First-principles data

porous carbon-doped oxide (SiCOH) with a methyl-to-silicon ratio of 2:3 (Si<sub>27</sub>C<sub>18</sub>O<sub>45</sub>H<sub>54</sub> supercell), reaction Si-CH3 + H2S → Si-SH + CH4 of one molecule with one Si-CH3 bond, initial state with the molecule beside one typical 1.84 Å bond, which joins the target Si (neighbors: 3 O, 1 C) to the leaving C (neighbors: 3 H, 1 Si, angles to this bond 110°, 111° and 111°)
functional: r2SCAN+rVV10
remark: the glass is a bond-switching model
Si–C distance for the scissile bond (attacked to departing atom): 1.84 Å
interatomic distance from the attacked Si center to the S of the reacting molecule: 4.75 Å
distance between the S of the molecule and the transferred H: 1.34 Å
C···H distance (leaving atom to transferred atom): 3.52 Å